Simulation summary

With GGA-PBE, we obtain for Ca substituting for Ba in LiBaF3 (space group Pm-3m) (1 in 8) (remark: doubtful: the result may have an error that comes from the set-up or the analysis) an avg. dopant–NN distance (12 neighbors) of 2.757 Å.

Calculations on Mg replacing Ag (MgAg) (site 3 of 3) in Ag3Sb (space group Pmm2) (1 in 24) with LDA yield an avg. dopant–NN distance (12 neighbors) of 2.976 Å and a relative change in mean atomic volume of 0.419 %.

Calculations on Ga replacing Al (GaAl) (next to 2 Ag, 6 Al and 4 Ta) in Ta2AgAl5 (space group P4/mmm) (1 in 20) with GGA-PBEsol (remark: doubtful: the cells may differ in a second way, such as a distortion that only some of them made, so their differences needn't come from the stated change) yield an avg. dopant–NN distance (12 neighbors) of 2.859 Å.

Calculations on Ba replacing Sr (BaSr) in cubic SrTiO3 (1 in 8) with r²SCAN (remark: doubtful: the cell's symmetry or starting geometry may have kept it from a lower structure) yield an avg. dopant–NN distance (12 neighbors) of 2.809 Å.

Calculations on Hg replacing Cd (HgCd) in B19 MgCd (1 in 16) with GGA-PBE yield an avg. dopant–NN distance (12 neighbors) of 3.128 Å and a relative change in mean atomic volume of -0.049 %.

Calculations on Rb replacing Ba (RbBa) in double perovskite Ba2MnMoO6 (space group Fm-3m) (25% Rb) with r²SCAN yield an avg. dopant–NN distance (12 neighbors) of 2.898 Å and a relative change in mean atomic volume of -2.843 %.

With GGA-PBEsol, we obtain for Ge replacing Al (GeAl) (site 2 of 3) in Ni2Al5 (space group R-3m) (1 in 20) (remark: doubtful: the cell, or its vacuum, may be too small for this result) an avg. dopant–NN distance (12 neighbors) of 2.813 Å.